At the TASK level, an O vacancy with added H near the interface of amorphous La2O3 on amorphous SiO2 (0.3 Å into the amorphous SiO2 from interface 1) (remark: one site in one model; a metastable level in HSE06; the same calculation in HSE06 missed its lab check) shows a +1/0 trap level above the valence band edge of amorphous La2O3 of 4.24 eV.
At the HSE06 level, an O vacancy near the interface of amorphous La2O3 on amorphous HfO2 (3.2 Å into the amorphous HfO2 from interface 1, at a site bonded to 4 Hf) (remark: one site in one model; a metastable level; this method missed its lab check) shows a +1/0 trap level above the valence band edge of amorphous La2O3 of 3.35 eV, a depth of the (+1/0) defect level below the conduction band edge of amorphous La2O3 of 1.37 eV, a +1/0 trap level above the valence band edge of amorphous HfO2 of 4.03 eV and a depth of the (+1/0) defect level below the conduction band edge of amorphous HfO2 of 1.53 eV.